DFT results

- normal-density amorphous SiO2 generated by bond switching, reaction Si-O + HF → Si-F + H-O of one molecule with one Si-O bond, at one 1.62 Å bond picked for a low transition state, with the attacked Si bonded to 4 O, and the leaving O to 2 Si at an angle of 122° to the bond: r2SCAN on r2SCAN+rVV10 geometries (remark: barely checked against measurements; the glass is a bond-switching model; probably about 0.2 eV too low, to judge by coupled cluster on molecules; the attacked bond doesn't fully break) reaction barrier measured from the free molecule and the empty glass 0.26 eV, energy barrier relative to the most stable pre-reaction complex at the bond 0.62 eV